DFT results

| compound | space group | system | theory | lowest optical phonon at the zone centre (negative if imaginary) [cm⁻¹] |
|---|---|---|---|---|
| WAsBr | - | sheet | PET-OMAD-S (machine-learned potential) | 135.7 |
| rock-salt NTi | - | -3% isotropic strain within the (001) plane | GFN1-xTB (tight binding) | 207.3 |
| CdZn2Ga2O6 | R3m | - | MACE-MPA-0+D3(BJ) (machine-learned potential) | 37.25 |
| AlAsPTl | P3m1, trigonal | - | PBE+D3(BJ) | 44.55 |
| Fe3GaP | Pm-3m | - | PET-OMat-S (machine-learned potential) | -77.17 |
| SSeSr | Cc, monoclinic | - | PBE+D3(BJ) | 64.54 |
| N2OSiTi | Cc, monoclinic | - | DFT (PBEsol) | 142.9 |
| AgGaSn | I4mm, tetragonal | - | PET-OMat-S (machine-learned potential) | 30.16 |
| AlO4V | I-4m2, tetragonal | - | DFT (PBE) | -300.7 |
| MoO6Te | P4/mmm, tetragonal | - | MACE-MPA-0 (machine-learned potential) | -223.8 |
| HfN3TiZr | I4mm, tetragonal | - | SevenNet-l3i5 (machine-learned potential) | 122.1 |
| Li2MnN2 | P-3m1, trigonal | -0.75% strain applied along the [1-100] axis | PET-OMat-S (machine-learned potential) | 295.0 |